Compound; Symmetry; System; Theory; Result
Ga₅N₄Sb; Cm, #8; -; r²SCAN; mean distance d_avg of the 4 nearest atoms from the N site 2.004 angstrom
V2GaC; P63/mmc; +3% biaxial strain in the (0001) plane, other dimensions held; SevenNet-0 (machine-learned potential); wavenumber of the lowest-lying optical phonon at the Brillouin zone centre (negative if imaginary) 55.12 cm^-1
ordered PbGe₀.₅Sn₀.₅; Pmm2, #25; -; HSE; formation energy per atom 0.2 eV atom⁻¹
WMo₂STe₃Se₂; Cm, #8; (001) plane strained biaxially by +3%, remaining dimensions unchanged; r2SCAN+rVV10; "mean nearest-neighbor separation 2.574 angstrom; shortest Mo–neighbor distance in the first coordination shell 2.431 angstrom; longest Mo bond length in the first coordination shell 2.742 angstrom"